{"compound": "AlAs3Sr3", "space_group": "Pnma", "method": "r2SCAN+rVV10", "field gradient Vzz (Al) [×10²¹ V/m²]": -1.02, "field gradient's asymmetry (Al)": 0.45, "quadrupole coupling size (Al) [MHz]": 3.62, "highest NQR line (Al) [MHz]": 1.05}
{"compound": "RbThReN4", "space_group": "P21/m", "method": "r²SCAN", "field gradient Vzz (Rb) [×10²¹ V/m²]": -2.92, "field gradient's asymmetry (Rb)": 0.84, "quadrupole coupling size (Rb) [MHz]": 9.44, "highest NQR line (Rb) [MHz]": 5.24, "field gradient Vzz (Th) [×10²¹ V/m²]": 31.0, "field gradient's asymmetry (Th)": 0.76}
{"compound": "LaInPo2", "space_group": "Amm2", "method": "r2SCAN+rVV10", "field gradient Vzz (La) [×10²¹ V/m²]": 1.67, "field gradient's asymmetry (La)": 0.19, "quadrupole coupling size (La) [MHz]": 8.29, "highest NQR line (La) [MHz]": 1.77, "field gradient Vzz (In) [×10²¹ V/m²]": -11.6, "field gradient's asymmetry (In)": 0.49}
{"compound": "Al4BaCoSi2", "space_group": "P4/mmm", "method": "r²SCAN", "field gradient Vzz (Ba) [×10²¹ V/m²]": 4.75, "field gradient's asymmetry (Ba)": 0.00, "quadrupole coupling size (Ba) [MHz]": 27.1, "highest NQR line (Ba) [MHz]": 13.5, "field gradient Vzz (Co) [×10²¹ V/m²]": -2.19, "field gradient's asymmetry (Co)": 0.00}
{"compound": "F6K2LiRu", "space_group": "I4/mmm", "method": "r²SCAN", "field gradient Vzz (K) [×10²¹ V/m²]": 0.42, "field gradient's asymmetry (K)": 0.00, "quadrupole coupling size (K) [MHz]": 0.609, "highest NQR line (K) [MHz]": 0.304, "field gradient Vzz (Li) [×10²¹ V/m²]": -0.036, "field gradient's asymmetry (Li)": 0.00}
{"compound": "PbC2O4·2H2O", "space_group": "Pnma", "method": "r2SCAN+rVV10", "field gradient Vzz (Pb) [×10²¹ V/m²]": -4.58, "field gradient's asymmetry (Pb)": 0.99, "field gradient Vzz (C) [×10²¹ V/m²]": 3.87, "field gradient's asymmetry (C)": 0.28}
{"compound": "At4InTl3", "space_group": "I4/mmm", "method": "r2SCAN+rVV10", "field gradient Vzz (In) [×10²¹ V/m²]": 0.135, "field gradient's asymmetry (In)": 0.00, "quadrupole coupling size (In) [MHz]": 2.51, "highest NQR line (In) [MHz]": 0.419}
{"compound": "Nb6IrSb", "space_group": "Pm-3", "method": "r²SCAN", "field gradient Vzz (Nb) [×10²¹ V/m²]": -8.07, "field gradient's asymmetry (Nb)": 0.07, "quadrupole coupling size (Nb) [MHz]": 62.4, "highest NQR line (Nb) [MHz]": 10.4, "field gradient Vzz (Ir) [×10²¹ V/m²]": 0.00, "field gradient Vzz (Sb) [×10²¹ V/m²]": 0.00}
{"compound": "SrNi10P6", "space_group": "Cmce", "method": "r²SCAN", "field gradient Vzz (Sr) [×10²¹ V/m²]": 3.10, "field gradient's asymmetry (Sr)": 0.79, "quadrupole coupling size (Sr) [MHz]": 22.9, "highest NQR line (Sr) [MHz]": 3.61}
{"compound": "BeMnS3Tl", "space_group": "Cmcm", "method": "r²SCAN", "field gradient Vzz (Tl) [×10²¹ V/m²]": 9.66, "field gradient's asymmetry (Tl)": 0.99, "field gradient Vzz (Be) [×10²¹ V/m²]": 0.042, "field gradient's asymmetry (Be)": 0.36, "quadrupole coupling size (Be) [MHz]": 0.053, "highest NQR line (Be) [MHz]": 0.027}
{"compound": "MnSn3Br6Cl2", "space_group": "C2/m", "method": "r2SCAN+U+rVV10", "field gradient Vzz (Mn) [×10²¹ V/m²]": -0.86, "field gradient's asymmetry (Mn)": 0.64, "quadrupole coupling size (Mn) [MHz]": 6.87, "highest NQR line (Mn) [MHz]": 1.93, "field gradient Vzz (Cl) [×10²¹ V/m²]": -8.23, "field gradient's asymmetry (Cl)": 0.89}
{"compound": "BaBiCuLaO5", "space_group": "P4mm", "method": "r2SCAN+U", "field gradient Vzz (Ba) [×10²¹ V/m²]": 15.5, "field gradient's asymmetry (Ba)": 0.00, "quadrupole coupling size (Ba) [MHz]": 88.5, "highest NQR line (Ba) [MHz]": 44.2, "field gradient Vzz (La) [×10²¹ V/m²]": -8.24, "field gradient's asymmetry (La)": 0.00}
{"compound": "GeLa4SeTe2", "space_group": "P2/m", "method": "r2SCAN+rVV10", "field gradient Vzz (Ge) [×10²¹ V/m²]": -0.82, "field gradient's asymmetry (Ge)": 0.84, "quadrupole coupling size (Ge) [MHz]": 3.87, "highest NQR line (Ge) [MHz]": 0.606, "field gradient Vzz (Se) [×10²¹ V/m²]": -1.42, "field gradient's asymmetry (Se)": 0.04}
{"compound": "NH4GaBP2O8(OH)", "space_group": "P21/c", "method": "r²SCAN", "field gradient Vzz (N) [×10²¹ V/m²]": -0.80, "field gradient's asymmetry (N)": 0.80, "quadrupole coupling size (N) [MHz]": 0.396, "highest NQR line (N) [MHz]": 0.376, "field gradient Vzz (Ga) [×10²¹ V/m²]": -2.65, "field gradient's asymmetry (Ga)": 0.27}
{"compound": "CaCr3O14P4", "space_group": "P21/c", "method": "r2SCAN+U", "field gradient Vzz (Ca) [×10²¹ V/m²]": -4.91, "field gradient's asymmetry (Ca)": 0.33, "quadrupole coupling size (Ca) [MHz]": 4.84, "highest NQR line (Ca) [MHz]": 1.03}
{"compound": "Ga3Nb12Pd", "space_group": "Pmmm", "method": "r²SCAN", "field gradient Vzz (Pd) [×10²¹ V/m²]": 1.12, "field gradient's asymmetry (Pd)": 0.31, "quadrupole coupling size (Pd) [MHz]": 17.9, "highest NQR line (Pd) [MHz]": 5.26}